- half-Heusler FeTaSb, (110) surface, 6.3 Å slab: WC (remark: doubtful: it includes the strain energy of another functional's geometry) surface energy γ 2.42 J/m^2
- ZnCd4S3Se2 (space group Imm2, #44), (100) surface, 8.2 Å slab: r²SCAN calculated bandgap energy 2.14 eV
- intermetallic Rb3Bi (space group P6_3/mmc, #194), (0001) surface, 17.4 Å slab: r²SCAN (remark: doubtful: it includes the strain energy of another functional's geometry) surface energy γ 0.18 J/m^2
- Ga3NSb2 (space group I-4m2, #119), (100) surface, 3.9 Å slab: r²SCAN (remark: doubtful) density of states within about 0.2 eV of the Fermi energy 0.118 states/eV per atom
- vanadium sulfide (VS2) (space group P6_3/mmc, #194), F_i×, supercell of 24 atoms: PBE+D3(BJ) density of states within about 0.4 eV of the Fermi energy 0.463 states/eV per atom, spin polarization P close to the Fermi level -10.78 %, net spin magnetisation per cell 3.461 μ_B, max. atomic spin moment ms 0.761 μ_B
- Mo6SbS8 (space group R-3, #148), Sb_S× (next to 3 Mo and 1 Sb), supercell of 30 atoms: PBE density of states within about 0.4 eV of the Fermi energy 0.463 states/eV per atom
- Rb4B4Se5S7 (space group P1): LDA volume per atom 22.9 Å3/atom
- magnesium indium antimonide (Mg4InSb) (space group R-3m, #166), Ge_Sb, 1/4 substitution: rSCAN (remark: doubtful: it includes the strain energy of another functional's geometry) substitutional energy 0.15 eV
- Zr4C3N (space group R-3m, #166), Hf_Zr (next to 6 C), 25% Hf-doped: r²SCAN density of states within about 0.4 eV of the Fermi energy 0.156 states/eV per atom
- AlScLuYO6 (space group R3, #146): WC calculated bandgap energy 4.40 eV
- Ga4SbP3 (space group P-43m): r²SCAN (remark: doubtful: it includes the strain energy of another functional's geometry) ΔE_mix vs. F-43m GaP and F-43m GaSb 67.81 meV per atom
- SnGeSi14 (space group Amm2): PBEsol (remark: doubtful: the gap is so narrow that the bands may be inverted) electron band mass 0.30 m_e
- delta-HfN, (110) surface, 8.0 Å slab: PBE surface energy γ 2.70 J/m^2
- Nb2Ti2C3N (space group I4/mmm, #139): PET-OMAD-S (machine-learned potential) incompressibility 267 GPa
- TiSi, (100) film, about 11 Å thick: PBE (remark: doubtful) density of states within about 0.2 eV of the Fermi energy 0.635 states/eV per atom
- zinc-blende AlP (space group F-43m), Pb substituting for Al, 1 in 16: LDA (remark: doubtful: it includes the strain energy of another functional's geometry) substitutional energy 2.63 eV
- indium gallium arsenide (In2Ga3As5) (space group R3m, #160), In_i×, supercell of 30 atoms: PBE maximum change in position of a host atom 2.494 Å
- hafnium titanium oxide (HfTiO4) (space group Pc, #7), V_O× (next to 2 Hf and 2 Ti), vs. pure elements, 24 atoms/cell: PBEsol (remark: doubtful: a label or description may not fit the structure that was computed) defect formation enthalpy ΔHf 5.65 eV
- Pd6Si2Ge (space group P3), neutral Si vacancy (site 1 of 2), 27-atom cell: LDA density of states within about 0.4 eV of the Fermi energy 0.346 states/eV per atom
- Sr2CaMgF8 (space group I4/mmm): PBE+D3(BJ) (remark: doubtful: the cell and its end members may not have kept one structure) ΔE_mix vs. P4/mmm SrCaF4 and P4/mmm SrMgF4 3.345 meV per atom
- monoclinic Ga2O3, (001) surface, 5.7 Å slab: SevenNet-l3i5 (machine-learned potential) surface energy γ 0.67 J/m^2
- strontium hafnium titanium oxide (Sr2HfTiO6) (space group P4/mmm, #123): LAK (remark: doubtful: it includes the strain energy of another functional's geometry) formation energy per atom -3.61 eV/atom
- fcc Ag, (111) surface, 11.7 Å slab: WC density of states within about 0.2 eV of the Fermi energy 0.277 states/eV per atom
- CrB-type SrSi, (100) surface, 4.8 Å slab: PBE surface energy γ 0.82 J/m^2
- strontium tin arsenide (SrSn2As2) (space group R-3m, #166), Sn_i×, referenced to the elemental phases, 35 atoms per supercell, biaxial ε∥ = +1.6% in (0001): PBEsol defect formation enthalpy ΔHf 2.66 eV
- SnSi3O8 (space group C2, #5): r²SCAN volume per atom 15.2 Å3/atom
- Ta3Nb2 (space group C2/m), Pb substituting for Ta (site 2 of 2), 1 in 15: PBEsol (remark: doubtful: it includes the strain energy of another functional's geometry) substitutional energy 0.90 eV
- CrFe4 (space group C2/m), (100) surface, 5.7 Å film: PBE (remark: doubtful) calculated bandgap energy 0.00 eV
- TeSe2 (space group P1, #1): PBEsol volume per atom 26.0 Å3/atom
- tetragonal WO3 (space group P4/ncc, #130), (100) surface, 5.2 Å slab: r2SCAN+rVV10 surface energy γ 1.07 J/m^2
- indium gallium selenide (In3GaSe4) (space group Cm, #8), ultrathin sheet, number of layers: 1: PBE+D3(BJ) calculated direct band gap 1.739 eV
- LaGaO3, (100) film, about 8 Å thick, with S for the outermost O: PBEsol VBM depth below vacuum 6.49 eV